First-principles data

Calculations on the reaction MoCl5(g) → Mo(s) + 5/2 Cl2(g) with CCSD(T) with measured sublimation enthalpies yield a ΔH_rxn(298 K) of 3.91 eV.
With ωB97M(2) with measured sublimation enthalpies and rev-vdW-DF2's formation energy of the solid, we obtain for the reaction 2/3 Ru3(CO)12(g) + Si3H8(g) → Ru2Si3(s) + 8 CO(g) + 4 H2(g) (remark: the same calculation in ωB97M-V missed its lab check) a ΔH_rxn(298 K) of 1.06 eV.
Calculations on the reaction RuO4(g) + 4 HCOOH(g) → Ru(s) + 4 CO2(g) + 4 H2O(g) with ωB97M-V with measured sublimation enthalpies (remark: this method missed its lab check) yield a ΔH_rxn(298 K) of -10.05 eV.
Calculations on the reaction Rh(EtCp)(cod)(g) + 81/2 O3(g) → Rh(s) + 15 CO2(g) + 81/2 O2(g) + 21/2 H2O(g) (cod: 1,5-cyclooctadiene) with ωB97M(2) with measured sublimation enthalpies (remark: the same calculation in ωB97M-V missed its lab check) yield a ΔH_rxn(298 K) of -162.15 eV.
With ωB97M-V with measured sublimation enthalpies, we obtain for the reaction Ir(acac)(CO)2(g) + 12 O3(g) → Ir(s) + 7 CO2(g) + 3/2 H2(g) + 12 O2(g) + 2 H2O(g) (acac: acetylacetonate) (remark: this method missed its lab check) a ΔH_rxn(298 K) of -48.84 eV.